DFT results

Within DFT (r2SCAN), zinc monosulfide [P3m1, trigonal] is found to have a main Raman peak position of 274 cm⁻¹, a percentage of the total Raman spectral area in the strongest line of 21, an absolute Raman efficiency of the dominant peak of 8.4 ×10⁻⁹ per cm per sr, a combined scattering efficiency of all Raman-active modes of 40 ×10⁻⁹ per cm per sr and an average electronic permittivity εel of 5.41. Experimentally, ZnS (phase not stated) has an electronic permittivity of 5.13 (square of refractive index).
orthorhombic-I ZrO2 [Pbca] was studied in DFT (r2SCAN), where its main Raman peak position equals 335 cm⁻¹, its percentage of the total Raman spectral area in the strongest line equals 15, its absolute Raman efficiency of the dominant peak equals 150 ×10⁻⁹ per cm per sr, its combined scattering efficiency of all Raman-active modes equals 960 ×10⁻⁹ per cm per sr and its average electronic permittivity εel equals 5.08. In experiments on ZrO2 (tetragonal, P42/nmc), the electronic permittivity is 4.9 (average over directions).
LaGaZrO5 [C2/c, monoclinic] was studied in DFT (r2SCAN), where its main Raman peak position equals 314 cm⁻¹, its percentage of the total Raman spectral area in the strongest line equals 19, its absolute Raman efficiency of the dominant peak equals 96 ×10⁻⁹ per cm per sr, its combined scattering efficiency of all Raman-active modes equals 500 ×10⁻⁹ per cm per sr and its average electronic permittivity εel equals 4.05.
potassium nickel(IV) periodate [P312, trigonal] was studied in DFT (r2SCAN), where its main Raman peak position equals 600 cm⁻¹, its percentage of the total Raman spectral area in the strongest line equals 40, its absolute Raman efficiency of the dominant peak equals 1600 ×10⁻⁹ per cm per sr, its combined scattering efficiency of all Raman-active modes equals 4000 ×10⁻⁹ per cm per sr and its average electronic permittivity εel equals 4.36.
Within DFT (r2SCAN), tetragonal sodium tetrathioantimonate [P-421c, tetragonal] is found to have a main Raman peak position of 363 cm⁻¹, a percentage of the total Raman spectral area in the strongest line of 58, an absolute Raman efficiency of the dominant peak of 2100 ×10⁻⁹ per cm per sr, a combined scattering efficiency of all Raman-active modes of 3700 ×10⁻⁹ per cm per sr and an average electronic permittivity εel of 4.28.
Within DFT (r2SCAN), Cu3P11 [Cm, monoclinic] is found to have a main Raman peak position of 412 cm⁻¹, a percentage of the total Raman spectral area in the strongest line of 17, an absolute Raman efficiency of the dominant peak of 5900 ×10⁻⁹ per cm per sr, a combined scattering efficiency of all Raman-active modes of 35000 ×10⁻⁹ per cm per sr and an average electronic permittivity εel of 12.48.
PbCl2-type BaBrCl [Pnma] was studied in r2SCAN+rVV10 and r2SCAN, where its main Raman peak position equals 135 cm⁻¹, its percentage of the total Raman spectral area in the strongest line equals 22, its absolute Raman efficiency of the dominant peak equals 41 ×10⁻⁹ per cm per sr, its combined scattering efficiency of all Raman-active modes equals 180 ×10⁻⁹ per cm per sr and its average electronic permittivity εel equals 3.19.
Within r2SCAN+rVV10 and r2SCAN, BaSr2CaSb2O [I4mm, tetragonal] is found to have a main Raman peak position of 100 cm⁻¹, a percentage of the total Raman spectral area in the strongest line of 22, an absolute Raman efficiency of the dominant peak of 380 ×10⁻⁹ per cm per sr, a combined scattering efficiency of all Raman-active modes of 1700 ×10⁻⁹ per cm per sr and an average electronic permittivity εel of 7.52.
Within DFT (r2SCAN), Zr2TiPt4Sb4 [I-42m] is found to have a main Raman peak position of 214 cm⁻¹, a percentage of the total Raman spectral area in the strongest line of 21, an absolute Raman efficiency of the dominant peak of 1500 ×10⁻⁹ per cm per sr, a combined scattering efficiency of all Raman-active modes of 7100 ×10⁻⁹ per cm per sr and an average electronic permittivity εel of 16.65.
SrLaAlO4 [I4mm] was studied in DFT (r2SCAN), where its main Raman peak position equals 469 cm⁻¹, its percentage of the total Raman spectral area in the strongest line equals 30, its absolute Raman efficiency of the dominant peak equals 32 ×10⁻⁹ per cm per sr, its combined scattering efficiency of all Raman-active modes equals 100 ×10⁻⁹ per cm per sr and its average electronic permittivity εel equals 4.01. Experiment gives SrLaAlO4 (tetragonal, I4/mmm) an electronic permittivity of 4.2 (along c, infrared reflectance).
ordered Ga1.5Al0.5O3 [R-3, rhombohedral] was studied in DFT (r2SCAN), where its main Raman peak position equals 624 cm⁻¹, its percentage of the total Raman spectral area in the strongest line equals 24, its absolute Raman efficiency of the dominant peak equals 13 ×10⁻⁹ per cm per sr, its combined scattering efficiency of all Raman-active modes equals 53 ×10⁻⁹ per cm per sr and its average electronic permittivity εel equals 3.75.
bromine mononitrate [P212121, orthorhombic] was studied in r2SCAN+rVV10 and r2SCAN, where its main Raman peak position equals 207 cm⁻¹, its percentage of the total Raman spectral area in the strongest line equals 35, its absolute Raman efficiency of the dominant peak equals 2800 ×10⁻⁹ per cm per sr, its combined scattering efficiency of all Raman-active modes equals 8100 ×10⁻⁹ per cm per sr and its average electronic permittivity εel equals 3.52.
Within DFT (r2SCAN), LaCu2ScO2Se2 [P4mm, tetragonal] is found to have a main Raman peak position of 71 cm⁻¹, a percentage of the total Raman spectral area in the strongest line of 33, an absolute Raman efficiency of the dominant peak of 1500 ×10⁻⁹ per cm per sr, a combined scattering efficiency of all Raman-active modes of 4400 ×10⁻⁹ per cm per sr and an average electronic permittivity εel of 8.15.
Within DFT (r2SCAN), Ti3O3N2 [Cmcm, orthorhombic] is found to have a main Raman peak position of 496 cm⁻¹, a percentage of the total Raman spectral area in the strongest line of 21, an absolute Raman efficiency of the dominant peak of 2800 ×10⁻⁹ per cm per sr, a combined scattering efficiency of all Raman-active modes of 13000 ×10⁻⁹ per cm per sr and an average electronic permittivity εel of 7.72.
AlSbO4 [I41md] was studied in DFT (r2SCAN), where its main Raman peak position equals 777 cm⁻¹, its percentage of the total Raman spectral area in the strongest line equals 33, its absolute Raman efficiency of the dominant peak equals 96 ×10⁻⁹ per cm per sr, its combined scattering efficiency of all Raman-active modes equals 290 ×10⁻⁹ per cm per sr and its average electronic permittivity εel equals 3.67.
Within DFT (r2SCAN), Dion–Jacobson layered perovskite CsBiNb2O7 is found to have a main Raman peak position of 237 cm⁻¹, a percentage of the total Raman spectral area in the strongest line of 9, an absolute Raman efficiency of the dominant peak of 230 ×10⁻⁹ per cm per sr, a combined scattering efficiency of all Raman-active modes of 2600 ×10⁻⁹ per cm per sr and an average electronic permittivity εel of 4.50.
Within DFT (r2SCAN), Cu2ZnSiTe3S [Cm] is found to have a main Raman peak position of 221 cm⁻¹, a percentage of the total Raman spectral area in the strongest line of 43, an absolute Raman efficiency of the dominant peak of 14000 ×10⁻⁹ per cm per sr, a combined scattering efficiency of all Raman-active modes of 33000 ×10⁻⁹ per cm per sr and an average electronic permittivity εel of 9.95.
AgTaO(SeO3)2 [Cmcm, orthorhombic] was studied in r2SCAN+rVV10 and r2SCAN, where its main Raman peak position equals 796 cm⁻¹, its percentage of the total Raman spectral area in the strongest line equals 20, its absolute Raman efficiency of the dominant peak equals 500 ×10⁻⁹ per cm per sr, its combined scattering efficiency of all Raman-active modes equals 2500 ×10⁻⁹ per cm per sr and its average electronic permittivity εel equals 4.36.
MgAl2Se4 [I-42m, tetragonal] was studied in r2SCAN+rVV10 and r2SCAN, where its main Raman peak position equals 137 cm⁻¹, its percentage of the total Raman spectral area in the strongest line equals 65, its absolute Raman efficiency of the dominant peak equals 920 ×10⁻⁹ per cm per sr, its combined scattering efficiency of all Raman-active modes equals 1400 ×10⁻⁹ per cm per sr and its average electronic permittivity εel equals 5.01.
α-sodium azanide was studied in DFT (r2SCAN) (remark: In frozen waves, with the same functional and other k-points, the mode nearest to the one at 20 cm⁻¹ lies at 4, so that frequency is doubtful), where its main Raman peak position equals 443 cm⁻¹, its percentage of the total Raman spectral area in the strongest line equals 26, its absolute Raman efficiency of the dominant peak equals 280 ×10⁻⁹ per cm per sr, its combined scattering efficiency of all Raman-active modes equals 1100 ×10⁻⁹ per cm per sr and its average electronic permittivity εel equals 2.40.
Within r2SCAN+rVV10 and r2SCAN, SeF [P1, triclinic] is found to have a main Raman peak position of 231 cm⁻¹, a percentage of the total Raman spectral area in the strongest line of 40, an absolute Raman efficiency of the dominant peak of 6300 ×10⁻⁹ per cm per sr, a combined scattering efficiency of all Raman-active modes of 16000 ×10⁻⁹ per cm per sr and an average electronic permittivity εel of 4.55.
Within DFT (r2SCAN), Ba2GaSbO6 [Fm-3m, cubic] is found to have a main Raman peak position of 720 cm⁻¹, a percentage of the total Raman spectral area in the strongest line of 88, an absolute Raman efficiency of the dominant peak of 590 ×10⁻⁹ per cm per sr, a combined scattering efficiency of all Raman-active modes of 670 ×10⁻⁹ per cm per sr and an average electronic permittivity εel of 4.56.
Within DFT (r2SCAN), Cu2MgTiSe4 [I-42m, tetragonal] is found to have a main Raman peak position of 215 cm⁻¹, a percentage of the total Raman spectral area in the strongest line of 56, an absolute Raman efficiency of the dominant peak of 10000 ×10⁻⁹ per cm per sr, a combined scattering efficiency of all Raman-active modes of 19000 ×10⁻⁹ per cm per sr and an average electronic permittivity εel of 9.64.
AgAlSiSe4 [I-4, tetragonal] was studied in r2SCAN+rVV10 and r2SCAN, where its main Raman peak position equals 181 cm⁻¹, its percentage of the total Raman spectral area in the strongest line equals 20, its absolute Raman efficiency of the dominant peak equals 940 ×10⁻⁹ per cm per sr, its combined scattering efficiency of all Raman-active modes equals 4600 ×10⁻⁹ per cm per sr and its average electronic permittivity εel equals 6.35.